compound & space group & method & electron effective mass [m_0] \\
\hline
monoclinic ordered MgGeP$_{0.5}$Sb$_{1.5}$ & C2 & PBEsol+D3(BJ) & 0.07 \\
tetragonal Rb$_2$ZnO$_2$ & I4/mmm & r²SCAN & 0.57 \\
cubic LiNbRhGa & F-43m & HSE06 & 0.30 \\
tetragonal Na$_2$TlPO$_4$ & I-42m & r²SCAN & 0.67 \\
rhombohedral ZnIn$_2$HfO$_6$ & R3 & LDA & 0.27 \\
Ca2Ag2SeTeF2 & P4mm & r²SCAN & 0.29 \\
trigonal CsTiO$_6$I & P312 & PBEsol & 0.77 \\
hexagonal NaAlAsH & P6$_3$mc & HLE16 & 0.19 \\